Calculated properties

When N2H4* dissociation to NH2NH* + H* on (CH3)3CN/Mo(321) with 3.0 (CH3)3CN species/nm² (1.67 nm² surface supercell) is calculated with r²SCAN+rVV10//rev-vdW-DF2 (remark: not checked against measurements; the layer rearranges into a lower form than its reference; the layer has a lower arrangement that the search missed; the search may have missed a lower arrangement of the layer), the ΔE of reaction with adsorbates at infinite separation is -1.19 eV.
We ran RPBE//rev-vdW-DF2 on the surface reaction cyclo[CH2CH2CH2CH2CH2CH2CH2CH2](ads) → cyclo[CH2CH2CH2CH2CH2CH2CH2CH](ads) + H(ads) on Rh(100) (remark: not checked against measurements) and found that its ΔE of reaction with adsorbates at infinite separation is 0.22 eV.